When an O atom (bonded to 1 In and 3 Zn; 3.59 Å from the defect) at an O vacancy (charge +2; the missing O was bonded to 1 In, 1 Ga and 2 Zn; nearest metals Zn at 2.1 Å, Zn at 2.2 Å, In at 2.4 Å, Ga at 2.5 Å and In at 3.0 Å) in amorphous phase of In-Ga-Zn-O with 2:1:3 cation stoichiometry is calculated with LAK on r²SCAN geometries (remark: such values missed their lab check; a learned potential made the glass), the C_Q(¹⁷O) is -1.40 MHz.